When the reaction Ru(acac)2(CO)2 → Ru(acac)2(CO)* + CO (Ru(acac)2(CO)2 = bis(acetylacetonato)dicarbonylruthenium) at a full inhibitor layer of acetic acid (bound by AcOH + OH* → C2H3O2* + H2O; 3.4 per nm²) on OH-terminated amorphous SiO2 (4.1 OH nm⁻²) (simulation cell cross-section 1.45 nm²) is calculated with optB88-vdW//r²SCAN+rVV10 (remark: not checked against measurements; an unconfirmed saddle; one patch of a glass that a learned potential made; the slab has a lower form), the transition-state energy (relative to the separated reactants) is 0.75 eV and the shift of the transition-state energy by the inhibitor (inhibited less uninhibited surface, each at its best site) is 0.29 eV.